First-principles data

r2SCAN meta-GGA predicts that the (100) surface of ZrFeP (space group Pnma) (ending in Fe over P) has an electron work function of 4.1 eV.
r2SCAN meta-GGA predicts that the (100) surface of Fe₃Ir (space group P4/mmm, no. 123) (terminated by FeIr over 2 Fe) has an electron work function of 5.0 eV.
r2SCAN meta-GGA predicts that the (001) surface of CaBe2Ge2-type YIr₂Si₂ (terminated by a half-occupied layer of Y over Ir) has an electron work function of 3.0 eV.
r2SCAN meta-GGA gives the (111) surface of Heusler Au₂ZrIn (space group Fm-3m, no. 225) (terminated by In over Au) an electron work function of 4.4 eV.
r2SCAN meta-GGA gives the (011) surface of NdGeSi (space group Imma, no. 74) (terminated by Nd over Si) an electron work function of 2.8 eV.
r2SCAN+rVV10 predicts that the (111) surface of Cu2CdSnTe2S2 (space group Fmm2) (ending in half a plane of S over Cu) has an electron work function of 5.5 eV.
r2SCAN meta-GGA predicts that the (0001) surface of FeCo3Ga2 (space group P-3m1) (ending in half a plane of Co over Ga) has an electron work function of 4.4 eV.
r2SCAN meta-GGA gives the (0001) surface of Mn₂Ge (space group P-62m, no. 189) (terminated by Mn₃Ge₂ over Mn₃Ge) an electron work function of 4.4 eV.
r2SCAN+rVV10 predicts that the (211) surface of La₃Au₃Sb₄ (space group I-43d, no. 220) (terminated by Sb over La) has an electron work function of 3.8 eV.
r2SCAN meta-GGA predicts that the (10-11) surface of Mn₂GeC (space group P6₃/mmc, no. 194) (terminated by Mn over C) has an electron work function of 4.1 eV.
r2SCAN meta-GGA gives the (101) surface of Ni₃Ge₂ (space group Pmma, no. 51) (terminated by a half-occupied layer of Ge over 2 Ni) an electron work function of 4.5 eV.
r2SCAN meta-GGA gives the (001) surface of ordered YMg₀.₂₅Zn₀.₇₅ (space group Pmmm, no. 47) (terminated by Y over Zn) an electron work function of 3.4 eV.
r2SCAN meta-GGA predicts that the (101) surface of Pr₂AuP₃ (space group Pnma, no. 62) (terminated by a half-occupied layer of P over P) has an electron work function of 4.9 eV.
r2SCAN meta-GGA gives the (20-1) surface of Cr₅Se₈ (space group C2/m, no. 12) (terminated by a half-occupied layer of Cr over 3 Se) an electron work function of 5.1 eV.
r2SCAN meta-GGA gives the (0001) surface of Ca₆GaN₅ (space group P6₃/mcm, no. 193) (terminated by a half-occupied layer of Ca over 2 N) (remark: The ionisation energy lies outside the usual range, so it may be wrong) an electron work function of 2.3 eV.
r2SCAN meta-GGA gives the (010) surface of La₂Al₂Ge (space group Cmcm, no. 63) (terminated by La over Ge) an electron work function of 2.2 eV.
r2SCAN meta-GGA predicts that the (211) surface of Ca₃Ni₄Ga₄ (space group I-43m, no. 217) (terminated by CaNiGa over 2 Ni) has an electron work function of 3.1 eV.
r2SCAN meta-GGA gives the (100) surface of Sr2Nb5O9 (space group P4/mmm) (ending in Nb4O5 over Sr2NbO4) an electron work function of 2.8 eV.
r2SCAN meta-GGA predicts that the (100) surface of GdAg₂In (space group Fm-3m, no. 225) (terminated by 2 Ag over GdIn) has an electron work function of 4.1 eV.
r2SCAN meta-GGA gives the (10-11) surface of Y10Sn3Sb3 (space group P-62m) (ending in half a plane of YSn over Y) an electron work function of 3.1 eV.
r2SCAN meta-GGA gives the (001) surface of Zr₂Ti₂GeSi (space group P4mm, no. 99) (terminated by Zr over Si) an electron work function of 3.3 eV.
r2SCAN meta-GGA gives the (10-11) surface of Pd₆Te (space group R-3m, no. 166) (terminated by Te over Pd) an electron work function of 4.7 eV.
r2SCAN meta-GGA predicts that the (110) surface of SmTl₃ (space group Pm-3m, no. 221) (terminated by SmTl over 2 Tl) has an electron work function of 3.3 eV.
r2SCAN meta-GGA gives the (111) surface of Dy3SnC (space group Pm-3m) (ending in Dy3Sn over C) an electron work function of 3.6 eV.
r2SCAN meta-GGA predicts that the (10-11) surface of SrRu₃O₁₂ (space group R3c, no. 161) (terminated by O over a half-occupied layer of O, O, Ru (out of RuO), O, 2 O, Sr, Ru (out of RuO) and O) has an electron work function of 6.1 eV.
r2SCAN meta-GGA gives the (0001) surface of Mo₃MnGa₂C₂ (space group P3m1, no. 156) (terminated by Ga over Mo, C, Mo, Ga and Mo) an electron work function of 4.7 eV.
r2SCAN meta-GGA predicts that the (131) surface of CoPd5 (space group Cmmm) (ending in CoPd5 over CoPd5) has an electron work function of 5.0 eV.
r2SCAN meta-GGA predicts that the (110) surface of Nb₆Co₁₆Si₇ G phase (terminated by Nb₂Co₈Si₃ over 2 Co) has an electron work function of 4.5 eV.
r2SCAN meta-GGA gives the (001) surface of FeCo3Ga4 (space group P4/mmm) (ending in Ga over Co, Ga, Co, Ga and Co) an electron work function of 4.1 eV.
r2SCAN meta-GGA predicts that the (100) surface of CaPtSb (space group Pnma, no. 62) (terminated by Ca over PtSb) has an electron work function of 2.4 eV.
r2SCAN meta-GGA gives the (001) surface of TaW (space group Cmmm, no. 65) (terminated by W over Ta) an electron work function of 4.9 eV.
r2SCAN meta-GGA gives the (010) surface of Y3Pd3InAl2 (space group Amm2) (ending in YPdIn over Al) an electron work function of 3.7 eV.